Computed values

compound  symmetry  method  remark  conduction-band effective mass [m_e]
InGa<sub>2</sub>Al<sub>2</sub>Sb<sub>5</sub>  Imm2  DFT (LDA)  -  0.04
Ca2HgZnSe4  R3m  DFT-r2SCAN  -  0.15
MgZn3Se3Te  R3m  DFT-r2SCAN  -  0.15
CdZn<sub>3</sub>SeTe<sub>3</sub>  R3m  r²SCAN+D4  -  0.12
Li<sub>2</sub>CdSiS<sub>2</sub>Te<sub>2</sub>  Fmm2  r²SCAN+D3(BJ)  doubtful  0.29
Be2Si2PAs3  C2  DFT-PBEsol  -  0.35
Sr3BaS4  Pm-3m  DFT-PBEsol  -  0.41
MgHgZn<sub>3</sub>S<sub>3</sub>Te<sub>2</sub>  Cm  r²SCAN+rVV10  -  0.15
BaMg<sub>3</sub>Se<sub>4</sub>  P6<sub>3</sub>/mmc  DFT-r2SCAN  -  0.92
Ca3MoO6  R3  DFT-HSE06  -  2.45
Ba<sub>2</sub>MgTe<sub>2</sub>Cl<sub>2</sub>  I4/mmm  r²SCAN+rVV10+SOC  -  0.52
RbAgGaF<sub>5</sub>  Pmmm  r²SCAN+D4  -  0.61
K₂AgCuTe₂  No. 187  DFT-r2SCAN  -  0.12
BaGaAlSe<sub>4</sub>  P4/nbm  rev-vdW-DF2  -  0.31
Al<sub>5</sub>B<sub>2</sub>P<sub>2</sub>As<sub>5</sub>  R3m  DFT-r2SCAN  -  0.26
SrCuAgSiSSe<sub>3</sub>  P1  DFT-PBEsol  -  0.22
K<sub>2</sub>TiH<sub>6</sub>  P-62m  DFT-r2SCAN  -  2.28
Bi<sub>2</sub>OSe<sub>2</sub>  Cmc2<sub>1</sub>  PBEsol+D3(BJ)  -  0.28
Rb2HgSe  Fm-3m  DFT-r2SCAN  -  0.38
AgZnAsO<sub>4</sub>  I-4  DFT-PBEsol  -  0.33
AgAuAl<sub>2</sub>S<sub>4</sub>  I-4  PBEsol+D3  -  0.19
CsZnSb  R3m  DFT-PBEsol  doubtful  0.05
Hf<sub>3</sub>S<sub>4</sub>Se<sub>2</sub>  P31m  rVV10  -  0.59
Hf<sub>2</sub>N<sub>2</sub>Se  Immm  TASK  doubtful  0.46